NiTi₂ [Fm3̄m]
functional: DFT-PBEsol
electronic density of states near the Fermi level (within about 0.2 eV): 1.795 states/eV per atom
Hill shear modulus: 12.03 GPa
Hill Young's modulus EH: 34.99 GPa
elastic stiffness constant C11: 164.9 GPa
elastic stiffness constant C12: 111.2 GPa
elastic stiffness constant C44: 6.54 GPa